DFT results

| formula | symmetry | theory | remark | mixing energy relative to LaInO and LaAlO in the P4/nmm structure [meV atom⁻¹] |
|---|---|---|---|---|
| La<sub>2</sub>AlInO<sub>2</sub> | P4mm | vdW-DF-C09 | doubtful: it includes the strain energy of another functional's geometry | 3.387 |
| La<sub>4</sub>Al<sub>3</sub>InO<sub>4</sub> | I4mm | vdW-DF-C09 | doubtful: it includes the strain energy of another functional's geometry | 1.508 |